When interstitial C at the asymmetric 53° grain boundary (12 -10 -2 3)/(-4 -6 10 13) in hcp Ru (site ranked 77 of 123 from the most stable by a learned potential, 0.77 solute atoms per nm²) is calculated with GGA-PBEsol (remark: not checked against measurements), the binding energy relative to the solute's most stable bulk Ru site, negative when bound is -0.13 eV.